DFT (LDA) run on Mg2Br3I (space group P-6m2) finished: formation energy from the elements = -1.46 eV per atom
PET-MAD-S 1.6 (machine-learned potential) run on CdSr3F8 (space group C2/m) finished: formation energy from the elements = -3.82 eV per atom
PET-OMat-S (machine-learned potential) run on AgAuCo2In8 (space group P422) finished: formation energy from the elements = 0.01 eV per atom
DFT (LDA) run on TlPbI3 (space group Cmcm) finished: formation energy from the elements = -0.89 eV per atom
DFT-PBEsol run on YTaO2S2 (space group R-3m) finished: formation energy from the elements = -2.05 eV per atom
DFT-PBEsol run on InGaAl2O6 (space group R3) finished: formation energy from the elements = -2.44 eV per atom
DFT-PBE run on SnGe7 (space group Pmm2) finished: formation energy from the elements = 0.02 eV per atom
DFT-PBEsol run on SnSrHf2O6 (space group P4/mmm) finished: formation energy from the elements = -2.90 eV per atom